| Formula | Space group | Theory | Bulk modulus [GPa] |
|---|---|---|---|
| Zr4SiC3 | P63/mmc | r²SCAN | 186 |